| formula | symmetry | case | method | remark | result |
|---|---|---|---|---|---|
| RbLiSiF6 | P312, #149 | V_F^×, 27-atom cell | DFT (PBEsol) | - | net μ_spin per cell 1 μB; maximum local spin moment 0.128 μB |
| Pt2Pd2Sn | C2/m, #12 | (001)-oriented surface, 13.3 Å film | r2SCAN+SOC | - | density of electronic states g(E) within roughly 0.2 eV on either side of the Fermi level 0.674 states/eV per atom |
| Zr3TiN4 | P-1 | P substituting for N (next to 1 Ti and 5 Zr), 1 in 16 | hybrid DFT (HSE06) | doubtful: it includes the strain energy of another functional's geometry | substitution energy 3.31 eV |
| ordered MoSe1.6Te0.4 | Cm, #8 | sheet, 2 layers | DFT (LDA) | - | electron affinity χ 3.95 eV |
| RhBi4 | P4/nbm, #125 | (110)-oriented surface, 6.6 Å film | DFT (LDA) | - | E_vac − EF 4.05 eV |
| MnNiSn | P63/mmc | (11-20) surface, 8.6 Å film | hybrid DFT (HSE06) | - | net magnetization 1.61 μ_B/atom |
| Mg2Pd2In3 | C2/m, #12 | (100)-oriented surface, 9.1 Å film | DFT (r2SCAN) | - | E_vac − EF 3.95 eV |
| gamma-SrRh2As2 | - | (100)-oriented surface, 6.0 Å film | MGGAC | - | density of electronic states g(E) within roughly 0.2 eV on either side of the Fermi level 0.644 states/eV per atom |
| Fe2PtNi | R-3m, #166 | (11-20)-oriented surface, 6.5 Å film | hybrid DFT (HSE06) | - | E_vac − EF 4.12 eV |
| YFe2O4 | P2/m, #10 | Co_Fe, 1 in 8 | DFT (r2SCAN) | - | net μ_spin per cell 1.008 μB; maximum local spin moment 3.841 μB |
| AgAuPdSn | F-43m | (110) surface, 13.8 Å film | PET-OMat-S (machine-learned potential) | doubtful: the cells may differ in a second way, such as a distortion that only some of them made, so their differences needn't come from the stated change | E_surf 0.64 J/m^2 |
| NbAu2 | Cmcm, #63 | - | PET-MAD-S 1.6 (machine-learned potential) | - | softest optical mode frequency at q = 0 (negative if unstable) 69.87 cm-1 |
| NbTi2Si2C5 | P3m1, #156 | - | WC | - | density of electronic states g(E) within roughly 0.4 eV on either side of the Fermi level 0.315 states/eV per atom |
| Ti2PtCuAl2 | P-6m2 | (11-20) surface, 6.5 Å film | DFT (PBEsol) | - | E_surf 1.97 J/m^2 |
| LaPtAuAl2 | - | (100) film, about 9 Å thick (on the ordered crystal's own axes), with Cd for the outermost Al | HSEsol | - | calculated bandgap energy 0.00 eV |
| NiAu2Zn2 | C2/m, #12 | (001)-oriented surface, 5.3 Å film | DFT (r2SCAN) | - | E_surf 0.81 J/m^2 |
| LiBa2PtO6 | Fm-3m, #225 | Pd_Pt, 1 in 4 | DFT (r2SCAN) | - | a-axis length 8.084 Å; relative change in volume per atom -0.219 % |
| MgHg2Te3 | Cmc21 | - | DFT (PBEsol) | - | bulk elastic modulus 39 GPa |
| Ba2TlNbO6 | R-3, #148 | Tl_Ba^×, 30-atom cell | DFT (r2SCAN) | - | average outward displacement of the defect's nearest neighbors 0.023 Å; largest displacement of a host atom 0.294 Å |
| TaNb2MoAs8 | Pm, #6 | - | DFT (r2SCAN) | - | ρ 8.218 g/cm^3; mean NN distance 2.600 Å; a-axis length 7.769 Å; unit-cell parameter b 3.410 Å; cell parameter along the c axis 8.707 Å; β angle of the conventional unit cell 111.5 deg |
| SrNi2Si2N | I4/mmm, #139 | (100)-oriented surface, 5.7 Å film | PBEsol+DMFT | - | maximum dynamically screened moment of a d shell in the paramagnetic state 0.052 μB; largest instantaneous d-shell magnetic moment 0.970 μB; quasiparticle mass enhancement 1.146 |
| SrAu2Zn2 | I4/mmm | (100) surface, 6.3 Å film | PBEsol+D3(BJ) | doubtful | density of electronic states g(E) within roughly 0.2 eV on either side of the Fermi level 0.382 states/eV per atom |
| Zr4NbGa3 | I4/mcm, #140 | (101)-oriented surface, 11.7 Å film | DFT (PBEsol) | - | density of electronic states g(E) within roughly 0.2 eV on either side of the Fermi level 1.079 states/eV per atom |
| CaCoF4 | I41/a, #88 | (001)-oriented surface, 5.5 Å film | hybrid DFT (HSE06) | - | mean NN distance 1.983 Å; film thickness measured between the outermost atomic centers 4.593 Å; shortest interatomic distance 1.914 Å |
| Ta5Pt3 | Cmmm, #65 | - | vdW-DF3-opt2 | doubtful: it includes the strain energy of another functional's geometry | formation energy per atom -0.47 eV per atom |
| SrRu2O6 | P-31m, #162 | C_O, 5.56% C | DFT (PBEsol) | doubtful: the moment doesn't fit the electron count, so bands are partly filled on this k-mesh | calculated E_LUMO − E_HOMO 0.000 eV |
| copper germanium selenide (Cu2GeSe3) | P31m, #157 | Bi_Ge, 1 in 6 | PBEsol+D3(BJ) | - | density of electronic states g(E) within roughly 0.4 eV on either side of the Fermi level 0.396 states/eV per atom |
| Lu2O2Se | P-3m1 | (11-20) surface, 3.7 Å film | hybrid DFT (HSE06) | - | E_vac − E_VBM 5.59 eV |
| FrNa2P | Pmmn, #59 | - | DFT (PBEsol) | - | volume 31.7 A^3/atom |
| SrIrCuZn | R3m, #160 | Cu_Zn^×, 32-atom cell | r2SCAN+SOC | - | density of electronic states g(E) within roughly 0.4 eV on either side of the Fermi level 0.460 states/eV per atom |
| ordered Mg0.5Cd0.5S0.5Te0.25Se0.25 | Pm, #6 | - | DFT (PBEsol) | doubtful | average high-frequency dielectric constant 5.809; static refractive index n(0) averaged over directions 2.410 |
| PtGaSi | P4/nmm, #129 | Pt_Si^×, 24-atom cell, from the pure elements | MACE-MPA-0 (machine-learned potential) | - | energy of formation 0.45 eV |